Computed values

HSE06 run on Pd₃NiZn₂ in #65, (010) surface, 6.3 Å thick layer finished: calculated electronic band gap = 0.00 eV
PET-OMAD-S (machine-learned potential) run on CaPtGa₂ in #63, (001) surface, 13.8 Å thick layer finished: surface energy = 1.10 J/m2
MACE-MPA-0 (machine-learned potential) run on VZn₅Pt₃ in #44 (remark: doubtful: the cell and its end members may not have kept one structure) finished: mixing enthalpy with respect to I4/mmm VZn₈ and I4/mmm VPt₈ = -308.3 meV per atom
LDA run on SrCaAl₄O₈ in #44, neutral Al interstitial, 42-atom cell, chemical potentials of the pure elements (remark: doubtful: it includes the strain energy of another functional's geometry) finished: formation energy = 3.47 eV
r2SCAN+rVV10 run on ZrNi₂Si₂ in #129 finished: calculated electronic band gap = 0.00 eV
r2SCAN run on BaPdZn2 in Cmcm, (001) surface, 3.8 Å film finished: surface energy = 0.72 J/m2
vdW-DF2 run on CoPt₈ in #139, (100) surface, 12.4 Å thick layer finished: work function φ = 5.63 eV
r2SCAN run on PtPd₃Ga₄ in #146, neutral Pt-site vacancy, cell size N_atoms = 32 finished: mean outward displacement of first-shell atoms from the defect site = -0.056 Å, max. displacement of host atoms = 0.148 Å
r2SCAN+D3(BJ) run on Ga2TeSe in P-1, Cd substituting for Ga (site 3 of 4), 1 in 16 (remark: doubtful: the moment doesn't fit the electron count, so bands are partly filled on this k-mesh) finished: net μ_spin per cell = 0.556 μ_B, maximum atom-resolved spin moment = 0.037 μ_B
SCAN+rVV10 run on Ga6AlAs4Sb3 in P1, neutral As-on-Sb antisite (site 3 of 3), 28-atom cell, from the pure elements (remark: doubtful: it includes the strain energy of another functional's geometry) finished: formation energy = -0.38 eV
BEEF-vdW run on Hf₃Zr₃CoIn₂ in #189 finished: atomic volume = 21.4 A^3/atom
PBEsol run on MgZrRhZn in F-43m, (110) surface, 9.1 Å film finished: work function φ = 3.85 eV